Computed values

PBEsol predicts that TiSiC2 [P3m1] has a computed band-gap energy of 0.90 eV.
PBE predicts that NaLiTaO2 [Cm, no. 8] has a computed band-gap energy of 0.00 eV.